Formula & Symmetry & System & Method & Volume [Å³ per atom] \\
\hline
Nb$_4$Ru$_4$CN$_3$ & P-1, #2 & - & r²SCAN & 12.0 \\
MoCr$_2$Ge & Ama2, #40 & -3% biaxial strain parallel to (010) & r²SCAN & 12.5 \\
Hf$_4$Se$_5$S$_3$ & Pm, #6 & Pm site ordering, fraction of unlike pairs = 54% & r²SCAN+D3(BJ) & 24.5 \\
SnSi3O8 & C2 & - & r²SCAN & 16.1 \\
CaLu2ZrO6 & R3 & - & GGA-PBEsol & 13.5 \\
ScPd$_6$Bi & P4/mmm, #123 & - & BEEF-vdW & 17.3 \\
Cu$_2$ZnSi$_2$ & C2/m, #12 & -2% biaxial strain parallel to (001) & HSEsol & 14.1 \\
MnCo$_2$Pt$_9$ & P4/mmm, #123 & - & GGA-PBEsol & 14.2 \\